ordered W₀.₂₅Mo₀.₇₅S₂ [Pmm2, No. 25]
functional: GFN1-xTB (tight binding)
remark: doubtful: it relaxed to a cell whose proportions differ from the given one's by over 8%
volume per atom: 17.6 Å³ per atom